Computed values

Formula	Symmetry	System	Method	Remark	Result
wurtzite-derived Mg₂PN₃	-	-	PBEsol	-	formation energy -1.08 eV/atom
MgSe₂	Pnnm, no. 58	using the MgTe₂ cell parameters	r2SCAN	without LO-TO splitting	highest zone-center phonon frequency 237 cm-1
CdRh₂Pt	Cmmm, no. 65	-	PET-MAD-S 1.6 (machine-learned potential)	-	lowest optical phonon at the zone centre (negative if imaginary) 70.69 cm⁻¹
In5GaP4Sb2	C222	+1% uniaxial strain along [010], other dimensions held	PBEsol	-	calculated band gap 0.00 eV
Ti2ZnN	P63/mmc	+1% biaxial strain in the (0001) plane	HSE06	-	calculated band gap 0.00 eV
ordered Hg₀.₂Zn₀.₈S₀.₂Se₀.₈	R3m, no. 160	ε_biax = +1% in the (101̄0) plane	PBEsol	-	volume 23.1 Å³/atom
BiCu₂LaO₂Se₂	P4mm, no. 99	ε_biax = +1% in the (100) plane	PBEsol	-	energy relative to the unstrained cell 1.583 meV/atom; mean in-plane stress, positive in tension 1.463 GPa
PtY₂P	Amm2, no. 38	using the Ca₂PtP cell parameters	LDA	-	calculated band gap 0.00 eV
Ag₄ZrY	Cmmm, no. 65	-	PBEsol	without LO-TO splitting	highest zone-center phonon frequency 191 cm-1
Ni₂HfSc	Cmmm, no. 65	-	SCAN+rVV10	-	density of states within about 0.4 eV of the Fermi level 0.738 states/eV per atom
VGe₂	I4/mmm, no. 139	-	HSE06	-	density of states within about 0.2 eV of the Fermi level 0.319 states/eV per atom; mean Fermi velocity 6.533 10⁵ m/s
CsAcF4	P4/mmm	+1% uniaxial strain along [001]	PBEsol+SOC	-	volume 20.7 Å³/atom
BiTiS₂	P6̄m2, no. 187	shear strain of +5.4% between the [112̄0] and [0001] directions	PBEsol	-	density of states within about 0.2 eV of the Fermi level 0.663 states/eV per atom; mean Fermi velocity 4.279 10⁵ m/s; spin polarisation near the Fermi level -3.44 %; largest spin moment on one atom 0.249 μB; energy relative to the unstrained cell 1.187 meV/atom; shear stress 0.365 GPa
Pd6Pt2Ag	Immm	-	EAM (force field)	-	transverse speed of sound in a polycrystal 1.985 km/s; elastic Debye temperature 271.3 K
MoV₃	Cmcm, no. 63	-	PBEsol	-	bulk modulus 218 GPa
ordered Mg₀.₂Zn₀.₈Se₀.₆Te₀.₄	Cm, no. 8	ε_biax = -1% in the (001) plane	r2SCAN	-	volume 25.5 Å³/atom